DFT results

| Compound | Case | Method | Remark | Result |
|---|---|---|---|---|
| amorphous Si₃N₄ with surface densities of 4.3 NH₂ and 4.3 NH per nm² | reaction N-H* + Ru(EtCp)2 → N-Ru(EtCp)* + EtCpH (Ru(EtCp)2 = bis(ethylcyclopentadienyl)ruthenium) at a full inhibitor layer of CF3COOH (bound by CF3COOH + NH2* → C2O2F3* + NH3; 3.4 per nm²), 1.16 nm² cell, gas at 10 Pa | transition-state theory on rev-vdW-DF2//r2SCAN+rVV10 | not checked against measurements; its edge-sharing tetrahedra may be unusually reactive; one patch of a glass that a learned potential made; the slab has a lower form; with estimated vibrations | activation energy for reaction out of the adsorbed state from the Arrhenius equation at 250 °C 3.96 eV; log10(k/s⁻¹) from the adsorbed state at 250 °C -25.2; log10 of the backward rate constant (s⁻¹) at 250 °C 3.0; log10 of the reactive sticking coefficient at 250 °C -39.0 |
| TiN(111), with a full layer of O in the places of the next N, and H on one O in three | reaction O-H* + HfCl4 → O-HfCl3* + HCl, 0.93 nm² cell, gas at 10 Pa | transition-state theory on rev-vdW-DF2//r2SCAN+rVV10 | this method missed its lab check on sticking probabilities; a higher saddle may lie on the way; includes a surface proton's move; other bonds change too | activation energy for reaction out of the adsorbed state from the Arrhenius equation at 250 °C 0.18 eV; log10(k/s⁻¹) from the adsorbed state at 250 °C 10.8 |
| a-SiO₂ slab with 4.1 surface OH per nm² | reaction W(CO)6 → W(CO)5* + CO at a full inhibitor layer of (dimethylamino)trimethylsilane (bound by SiMe3(NMe2) + H* → SiC3H9* + C2H7N; 2.8 per nm²), 1.45 nm² cell, gas at 10 Pa | transition-state theory on HSE06-D3(BJ)//r2SCAN+rVV10 | not checked against measurements; an unconfirmed saddle; one patch of a glass that a learned potential made; the slab has a lower form; with estimated vibrations | activation energy for reaction out of the adsorbed state from the Arrhenius equation at 250 °C 2.22 eV; log10(k/s⁻¹) from the adsorbed state at 250 °C -9.3; log10 of the backward rate constant (s⁻¹) at 250 °C 8.0; log10 of the reactive sticking coefficient at 250 °C -20.7 |
| clean (110) facet of W | reaction Mo(NMe2)4 → C8H23MoN4* + H* (by C-H scission; Mo(NMe2)4 = tetrakis(dimethylamido)molybdenum) at a full inhibitor layer of acetic acid (bound by AcOH → C2H3O2* + ½ H2; 7.4 per nm²), 1.48 nm² cell, gas at 10 Pa | transition-state theory on r2SCAN+rVV10 | not checked against measurements; from a constrained structure, not a true saddle; the inhibitors move aside, over an unknown barrier; with estimated vibrations | activation energy for reaction out of the adsorbed state from the Arrhenius equation at 250 °C 4.55 eV; lg(A/s⁻¹) for the forward reaction of the adsorbed reactant, T = 250 °C 8.6; log10(k/s⁻¹) from the adsorbed state at 250 °C -35.2; log10 of the reactive sticking coefficient at 250 °C -49.7 |
| clean (0001) facet of Ru | reaction MoCl5 → MoCl4* + Cl* at a full inhibitor layer of aniline (bound by aniline → C6H6N* + ½ H2; 1.9 per nm²), less one molecule per cell,, 1.57 nm² cell, gas at 10 Pa | transition-state theory on r2SCAN+rVV10 | not checked against measurements; an unconfirmed saddle; other bonds change too; with estimated vibrations | activation energy for reaction out of the adsorbed state from the Arrhenius equation at 400 °C 0.24 eV; lg(A/s⁻¹) for the forward reaction of the adsorbed reactant, T = 400 °C 13.2; log10(k/s⁻¹) from the adsorbed state at 400 °C 11.4; log10 of the backward rate constant (s⁻¹) at 400 °C 7.8; log10 of the site-normalised forward rate (s⁻¹) at 400 °C, reverse step neglected 4.1 |
| a-HfO₂ slab with 6.7 surface OH per nm² | reaction O-H* + SiMe3(NMe2) → O-SiMe3* + HNMe2 (SiMe3(NMe2) = (dimethylamino)trimethylsilane), 1.19 nm² cell, gas at 10 Pa | transition-state theory on r2SCAN+rVV10 | this method missed its lab check on sticking probabilities; one patch of a glass that a learned potential made | activation energy for reaction out of the adsorbed state from the Arrhenius equation at 250 °C 0.78 eV; lg(A/s⁻¹) for the forward reaction of the adsorbed reactant, T = 250 °C 11.8; log10(k/s⁻¹) from the adsorbed state at 250 °C 4.4; log10 of the backward rate constant (s⁻¹) at 250 °C 2.8; log10 of the reactive sticking coefficient at 250 °C -5.0 |
| a-Al₂O₃ slab with 7.2 surface OH per nm² | reaction [CH3S]* + Mo(CO)6 → [CH3S]Mo(CO)5* + CO at a full inhibitor layer of methanethiol (bound by MeSH + OH* → CH3S* + H2O; 4.5 per nm²), 1.11 nm² cell, gas at 10 Pa | transition-state theory on optB88-vdW//r2SCAN+rVV10 | not checked against measurements; one patch of a glass that a learned potential made; the slab has a lower form; with estimated vibrations | activation energy for reaction out of the adsorbed state from the Arrhenius equation at 250 °C 1.22 eV; log10(k/s⁻¹) from the adsorbed state at 250 °C 1.1; log10 of the backward rate constant (s⁻¹) at 250 °C 10.1; log10 of the reactive sticking coefficient at 250 °C -8.5 |
| clean (110) facet of Mo | reaction MoO2Cl2 → MoO2Cl* + Cl* at a full inhibitor layer of 3-hexyne (bound by hexyne → C6H9* + ½ H2; 3.3 per nm²), less one molecule per cell,, 1.54 nm² cell, gas at 10 Pa | transition-state theory on r2SCAN+rVV10 | not checked against measurements; an unconfirmed saddle; with estimated vibrations | activation energy for reaction out of the adsorbed state from the Arrhenius equation at 400 °C 0.50 eV; lg(A/s⁻¹) for the forward reaction of the adsorbed reactant, T = 400 °C 13.2; log10(k/s⁻¹) from the adsorbed state at 400 °C 9.5; log10 of the site-normalised forward rate (s⁻¹) at 400 °C, reverse step neglected 4.2 |
| bare Cu(111) | reaction CF3COOH → O2CCF3* + H*, 0.88 nm² cell, gas at 10 Pa | transition-state theory on optB88-vdW//r2SCAN+rVV10 | r2SCAN+rVV10 missed its lab check on sticking probabilities | activation energy for reaction out of the adsorbed state from the Arrhenius equation at 250 °C 0.37 eV; log10(k/s⁻¹) from the adsorbed state at 250 °C 9.4; log10 of the backward rate constant (s⁻¹) at 250 °C 4.8; log10 of the reactive sticking coefficient at 250 °C -3.7 |